DFT results

C on Si's site near the interface of nitrided SiO2 on 4H-SiC(11-20), 3.7 Å into the 4H-SiC from interface 2, at a site bonded to 4 C | HSE (remark: one site in one model; one charge is only metastable; this method missed its lab check; includes rebonding) | vertical level above valence band of 4H-SiC (charge +1 to 0): 1.33 eV | relaxation energy after the vertical transition (charge +1 to 0): 1.41 eV | mass-weighted displacement ΔQ between the charge states (+1/0): 4.3 amu^½ Å